First-principles data

| crystal | symmetry | system | functional | remark | harmonic wavenumber [cm-1] |
|---|---|---|---|---|---|
| α-Al2O3 | - | Zn_Al–C_Al center, charge 0, C1 symmetry, local vibrational mode: the 3rd highest of 3, mostly of atoms other than the defect's C | PBEsol at r2SCAN's lattice | its lab check passed, but had no case like this | 1035 |
| wurtzite GaN | P63mc | N on Ga's site, charge +2, Cs symmetry, local vibrational mode: the 5th highest of 7, mostly of atoms other than the defect's N, in a phonon gap | r2SCAN | its lab check passed, but had no case like this | 442 |